formula, symmetry, case, functional, lowest optical phonon at the zone centre (negative if imaginary) [cm⁻¹]
PtNi5, P-6m2, -1.5% biaxial strain in the (0001) plane, MEAM (force field), 55.74
HfZr₂S₂Se₄, "P3m1, No. 156", "(0001) biaxial strain, ε_∥ = +1.5%, ε_⊥ = 0", PET-OMAD-S+D3(BJ) (machine-learned potential), 28.15